Task: estimate the GAM result for CaCu3Ge3O12Si (R-3, No. 148).
Answer: E_form -1.28 eV per atom

Q: What does HSE06 give for CN2Nb2W (11-20) (P-6m2, No. 187) (film 8.8 angstroms in thickness)?
A: The D(E) averaged from about 0.2 eV below to about 0.2 eV above E_F is 0.270 states/eV per atom.

Task: estimate the r2SCAN result for Al2FeSc (110) (P4/mmm, No. 123) (film 4.1 angstroms in thickness).
Answer: D(E) averaged from about 0.2 eV below to about 0.2 eV above E_F 0.659 states/eV per atom and maximum local spin moment 2.584 μB

Task: estimate the r2SCAN result for a neutral Ru-on-Cu antisite (site 1 of 8) in RuCu8Al3 (P3m1) (36-atom cell).
Answer: D(E) averaged from about 0.4 eV below to about 0.4 eV above E_F 0.381 states/eV per atom

Task: estimate the r2SCAN result for B substituting for Si (site 11 of 11) in Ge5Si11 (Cm) (1 in 22).
Answer: a 25.37 Å, unit-cell parameter b 3.844 Å, length of lattice vector c 6.692 Å, average bond length at the dopant site (4 nearest neighbors) 2.112 Å and volume change per atom -2.690 %

Task: estimate the PBEsol result for AlAs3In2 (110) (Cmc21, No. 36) (film 12.4 angstroms in thickness).
Answer: EA 4.08 eV

Task: estimate the r2SCAN result for zinc on the copper site (next to 3 Ag and 9 Cu) in Ag3Cu2 (R-3m, No. 166) (substituted fraction x = 1/16).
Answer: a 2.809 Å, length of lattice vector c 66.57 Å, average bond length at the dopant site (12 nearest neighbors) 2.716 Å and volume change per atom 0.327 %

Q: What does PBEsol+DMFT give for potassium on the barium site in cubic BaMoO3 (substituted fraction x = 1/8)?
A: The max. long-lived d moment (PM state) is 0.409 μB and the max. d-shell μ_inst is 1.756 μB.

Q: What does SevenNet-0 (machine-learned potential) give for Al4O12Sc3Y (Pm, No. 6)?
A: The E_form is -3.30 eV per atom.

Q: What does optB86b-vdW give for AlB2-type B2Mo (11-20) (film 6.0 angstroms in thickness)?
A: The calculated VBM–CBM gap is 0.00 eV.
Experimentally, bulk B2Mo (hexagonal, P6/mmm) has a band gap of 0 eV (metallic, no gap).

Q: What does HSE06 give for C2HfN2TiZr2 (C2/m, No. 12)?
A: The calculated VBM–CBM gap is 0.00 eV.

Q: What does r2SCAN give for a neutral cobalt-site vacancy in CoFe6Ge (R-3m, No. 166) (calculated in a cell of 32 atoms)?
A: The D(E) averaged from about 0.4 eV below to about 0.4 eV above E_F is 0.504 states/eV per atom, the near-E_F spin polarization is -30.04 %, the total magnetization of the cell is 69.01 μB and the maximum local spin moment is 3.012 μB.